Calculated properties

Q: What does optB88-vdW//rev-vdW-DF2 give for N2H4* dissociation to NH2NH* and H* on the PhEt-covered Ru(10-15) surface (1.8 PhEt/nm²) (1.69 nm² cell, PhEt: ethylbenzene) (remark: the same calculation in rev-vdW-DF2 missed its lab check on clean surfaces' barriers; any barrier to entering the layer is left out)?
A: The energy of the transition state relative to the gas-phase reactant is -0.72 eV.

Task: estimate the optB88-vdW//rev-vdW-DF2 result for the reaction Si3H8* → SiH3SiH2* + SiH3* on Si-terminated tetragonal MoSi2(112) precovered with 5.6 I per nm² (in-plane cell area 1.24 nm²) (remark: the same calculation in rev-vdW-DF2 missed its lab check on clean surfaces' barriers; the barrier may be far too high, as the path may not begin at the reactant's lowest pose; the surface itself rearranges; the layer rearranges into a higher form than its reference, and a lower one may exist; the search may have missed a lower arrangement of the layer; only an estimate, as no saddle converged).
Answer: energy of the transition state relative to the gas-phase reactant 2.04 eV and energy of the transition state less that on the clean surface, both relative to the gas 2.05 eV

Q: What does rev-vdW-DF2 give for the reaction Rh(EtCp)(chd)* → Rh(cyclo[C(CHCH3)CHCHCHCH])(chd)* + H* on Rh(111) precovered with 1.3 (EtCp) per nm² (1.57 nm² cell, chd: 1,3-cyclohexadiene) (remark: this method missed its lab check on clean surfaces' barriers; any barrier to entering the layer is left out)?
A: The energy of the transition state relative to the gas-phase reactant is -0.77 eV.

Q: What does r2SCAN+rVV10//rev-vdW-DF2 give for Ir(acac)(CO)2* → Ir(CH3C(O)CC(CH3)O)(CO)2* + H* on Ir(211) with an Al precoverage of 4.4 per nm² (1.82 nm² cell, acac: acetylacetonate) (remark: the same calculation in rev-vdW-DF2 missed its lab check on clean surfaces' barriers; only an estimate, as no saddle converged)?
A: The energy of the transition state relative to the gas-phase reactant is -4.55 eV and the energy of the transition state less that on the clean surface, both relative to the gas is -0.56 eV.

Q: What does rev-vdW-DF2 give for BH3(ads) → BH2(ads) + H(ads) on Mo(321) at a (CH3)3CN precoverage of 3.0 nm⁻² (in-plane cell area 1.67 nm²) (remark: this method missed its lab check on clean surfaces' barriers; the layer has a lower arrangement that the search missed; counts from the reactant's rearranged layer; the search may have missed a lower arrangement of the layer; any barrier to entering the layer is left out)?
A: The energy of the transition state relative to the gas-phase reactant is -3.11 eV.

Q: What does rev-vdW-DF2 give for the reaction NiCp(NO)* → Ni(NO)* + (Cp)* on Ni-terminated δ-Ni2Si(100) (axes b < a < c) precovered with 13.4 Si per nm² (in-plane cell area 1.05 nm²) (remark: this method missed its lab check on clean surfaces' barriers; the barrier may be too high, as the path starts above the reactants' lowest state; the surface itself rearranges; DFT didn't follow the whole path)?
A: The energy of the transition state relative to the gas-phase reactant is -1.23 eV.

Task: estimate the rev-vdW-DF2 result for Al(C2H5)3* → Al(C2H5)2* + C2H5* on Cp-precovered (2.5 nm⁻²) Al/Sc-terminated Al3Sc(111) (in-plane cell area 2.03 nm²) (remark: this method missed its lab check on clean surfaces' barriers; any barrier to entering the layer is left out).
Answer: energy of the transition state relative to the gas-phase reactant -0.73 eV

Q: What does RPBE//rev-vdW-DF2 give for the reaction Al(N(CH3)2)3* → Al(N(CH3)2)2* + N(CH3)2* on Al-terminated θ-CuAl2(001) precovered with 2.2 Me-amd per nm² (1.83 nm² cell, Me-amd: N,N'-dimethylacetamidinate) (remark: the layer has a lower arrangement that the search missed; the layer rearranges into a higher form than its reference, and a lower one may exist; any barrier to entering the layer is left out)?
A: The energy of the transition state relative to the gas-phase reactant is 2.41 eV.

Q: What does r2SCAN+rVV10//rev-vdW-DF2 give for the reaction AlH3(N(CH3)3)* → AlH3* + N(CH3)3* on Al-terminated RuAl(100) precovered with 2.5 Me-amd per nm² (1.61 nm² cell, Me-amd: N,N'-dimethylacetamidinate) (remark: the same calculation in rev-vdW-DF2 missed its lab check on clean surfaces' barriers; any barrier to entering the layer is left out; only an estimate, as no saddle converged)?
A: The energy of the transition state relative to the gas-phase reactant is -1.13 eV.